Calculated properties

At the r2SCAN level, alpha-Cu2V2O7 (210) (remark: may be polar) shows a surface energy per unit area of 0.59 J/m2. At the r2SCAN level, Hf3Co8Cu (Cmcm) shows a Fermi velocity (RMS average) of 2.18 10⁵ m/s, a plasma energy along the a direction of 2.64 eV, a plasma frequency along the b axis of 2.15 eV and a c-axis plasma frequency of 2.80 eV. At the HSE06 level, Pt(CH5N)2(C5H6ON3)2·4H2O (P-1) shows a calculated smallest direct band-gap energy Eg,dir of 3.73 eV and a calculated SOC-corrected band gap of 3.54 eV. At the HSE06 level, Ag2CdSiTe4 (Pc) shows an E_form of -0.29 eV per atom.